Calculated properties

Formula; Space group; Case; experiment; Functional; Remark; Surface energy [J/m²]
theta-Al2O3(100) slab; C2/m, #12; 11.5 Å thick; Al2O3 (phase not stated): mean surface energy 0.905 J/m² (face); rigid-ion Morse (force field); -; 1.72
ZrSiC2; Pmc21; (010) surface, 18.7 Å film; -; DFT (PBEsol); doubtful: it includes the strain energy of another functional's geometry; 2.10
Sc3Ga2N5(110) slab; I4/mmm, #139; 6.6 Å thick; -; PET-OMAD-S (machine-learned potential); -; 1.09
MgGaN(100) slab; P4/nmm, #129; 6.3 Å thick; -; DFT (PBE); doubtful: it includes the strain energy of another functional's geometry; 1.22